Simulation summary

parallel-plate capacitor of wurtzite-type Al0.67Sc0.33N(0001) with both Ir(111) plates grounded, 8 cation planes thick, ordered alloy with zigzag chains of the rarer cation, fcc Ir strained to fit the film, abrupt single-domain model, polarized from bottom to top, with one N moved from the film's outermost layer into the electrode at the bottom interface, one per 55 Å², neutral cell | LDA on r2SCAN+rVV10 geometries (remark: not checked against measurements) | N transfer energy from the film into the electrode: 2.44 eV
rutile (TiO2), Ag on the Ti site (Ag_Ti), charge -2, spin 1/2, about C2h symmetry, nucleus: O with 2 Ti at 1.81 to 1.85 Å and 1 Ag at 2.30 Å, 2.3 Å from the atom with the most spin, mean of 2 alike | r2SCAN on HSE06 geometries (remark: the sign means little, as η is near 1) | ¹⁷O nuclear quadrupole coupling e²Qq/h: 1.03 MHz
monoclinic ZrO2 in P21/c, monoclinic, Si-H pair (Si_Zr–H_i), charge 0, spin 1/2, about C1 symmetry, nucleus: O with 1 Si at 1.63 Å and 2 Zr at 2.13 to 2.24 Å, 1.63 Å from the atom with the most spin | DD-PBE0 on HSE06 geometries (remark: this charge is never the stable one) | isotropic hyperfine interaction with the oxygen-17 nucleus: -45.2 MHz | ¹⁷O anisotropic HFCC A_aniso (A∥ = A_iso + 2A_aniso): -8.71 MHz | ¹⁷O nuclear quadrupole coupling e²Qq/h: -3.10 MHz | integrated spin magnetization in the atom's Voronoi volume: 0.051 electrons
SiO2 on fully relaxed (001) Si0.25Ge0.75, Ge atom (bonded to 1 F at 1.75 Å, 1 Si at 2.45 Å and 2 Ge at 2.47 to 2.50 Å; bonded to the added F; 0.5 Å into the Si0.25Ge0.75 from the interface) at a Ge dangling bond (backed by two Ge and one Si) with added F (charge 0; 0.2 Å into the amorphous SiO2 from the interface) in a stack | r2SCAN ΔSCF on HSE06 geometries (remark: atoms' shifts narrowly missed their lab check; one small model of the interface; the alloy is an ordered stand-in) | ΔBE (Ge 2p, same atom, with defect minus without): 0.61 eV
reaction Ni(tmeda)Cl2* → NiCl2* + tmeda* on Al/Ni-terminated NiAl(110) precovered with 5.5 C2H5 per nm², 1.64 nm² cell, tmeda: tetramethylethylenediamine | rev-vdW-DF2 (remark: this method missed its lab check on clean surfaces' barriers; the layer has a lower arrangement that the search missed; the search may have missed a lower arrangement of the layer; DFT didn't follow the whole path) | activation barrier relative to the adsorbed reactant: 0.71 eV
stibnite Sb2S3 in Pnma, Ge on Sb's site, on the 4c site with 5 S neighbours at a mean 2.70 Å, with the pure elements as reservoirs | rev-vdW-DF2 with HSE06 band edges (remark: not checked against measurements) | formation energy with the Fermi level at midgap: 0.12 eV | favored charge state for the Fermi level at the gap center: -1 e
single-layer ZrSe2 stacked on polar single-layer Al2Se3 with the α-In2Se3 structure, 1×1 on 1×1 supercell, polar layer strained to match, polarization pointing away from ZrSe2, which sits on the sixfold-coordinated side | r2SCAN+rVV10 (remark: not checked against measurements) | layer-layer binding energy: 16.76 meV/Å² | vdW gap d_vdW (atomic plane to atomic plane): 3.170 angstrom | electrostatic potential difference (top vacuum minus bottom vacuum): -1.964 V | interlayer electron transfer (polar layer → ZrSe2): 1.26 ×10¹² cm⁻²
cubic BN (F-43m) with Si at 3.12% of the N positions and a dopant density of 2.7 × 10²¹ /cm³, regular array of uncharged dopant atoms, r2SCAN-optimized cell of the undoped host, site point group 3m, spin-orbit effects omitted | LAK on r2SCAN geometries (remark: not checked against measurements; another form is close in energy, and other methods may prefer it) | VBM shift upon doping, with host-core alignment: -0.421 eV | spectral weight PKm(k) of the valence band edge state: 69 % | fraction of the valence band edge state on silicon: 2.8 % | minority-minus-majority spin splitting of the valence band maximum (VBM): 0.068 eV | doping-induced conduction band edge shift (aligned at the host cores): -0.027 eV | unfolded spectral weight of the conduction band minimum: 96 %
hydrogen interstitial (H_i) in a-In-Mg-Zn-O with In:Mg:Zn = 3:1:2 | DD-PBE0 (remark: a learned potential made the glass; not checked against measurements) | inter-site standard deviation of the lowest single-step proton migration barrier between O atoms, charge +1: 0.23 eV
theta-TaN(0001) terminated by Ta, ordered monolayer of the carboxylic acid C7H6O2 (R-COOH → RCOO* + ½ H2, R = phenyl) | optB88-vdW on rev-vdW-DF2 geometries (remark: not checked against measurements; the uncoated surface has a lower, rebuilt form; a small difference, which magnifies errors; at one density or more, a carboxylate has bent over, and binds through its carbon too; at one density or more, a ring has leant over, and binds through its carbons) | reaction energy ΔEr per molecule inserted into the monolayer (from 3.36 to 3.84 molecules/nm², negative if downhill): -3.8 eV
amorphous InGaZnO_x (In/Ga/Zn molar ratio 3/1/1), O atom (bonded to 4 In at 2.12 to 2.26 Å), pristine, quenched model 7 | r2SCAN with semicore states (remark: such values missed their lab check; a learned potential made the glass) | ¹⁷O QCC (C_Q): 2.78 MHz
MoC in P-6m2, Ge migration by the vacancy mechanism, on C's site, paired with a vacancy of C | r²SCAN (remark: not checked against measurements; activation energies built on it missed their lab check) | migration energy in the (001) plane: 2.87 eV | upper bound on the 3D migration barrier: 5.00 eV | peak energy of the highest impurity–vacancy exchange step, measured from the most strongly bound impurity–vacancy pair: 2.49 eV